Computed values

* KCuBi$_{2}$O$_{6}$ (R32, rhombohedral): SevenNet-l3i5 (machine-learned potential) (remark: doubtful: the cell and its end members may not have kept one structure) formation energy referenced to the R$\bar{3}$c phases of CuBiO$_{3}$ and KBiO$_{3}$ 84.78 meV/atom